DFT results

a shorted capacitor of wurtzite AlN (0001) between Pt(111) electrodes (8 cation planes thick, fcc Pt strained to fit the film, abrupt single-domain model, with 1 N added for each outermost cation at its top interface, polarized away from the top interface) was studied in PBEsol on r²SCAN+rVV10 geometries (remark: not checked against measurements; an electrode reconstructed; an electrode reconstructed in the reference capacitor; includes any change in the interface's reconstruction), where its energy change from the stoichiometric interface (relative to N2 at 0 K, uncorrected) equals 1.31 eV per N added.
An O atom (bonded to 4 In; 2.94 Å from the defect) at interstitial H (charge -1; as a hydroxyl; nearest metals In at 2.6 Å, In at 2.7 Å, In at 2.9 Å, In at 3.2 Å and In at 3.2 Å) in amorphous-phase In2O3 was studied in r2SCAN meta-GGA (remark: such values missed their lab check; a learned potential made the glass; metals trap two of the electrons, and in HSE06 such forms are almost never as stable as charge +1; includes a lasting rearrangement of the glass), where its quadrupole coupling C_Q of ¹⁷O equals 2.57 MHz and its field-gradient asymmetry η equals 0.42.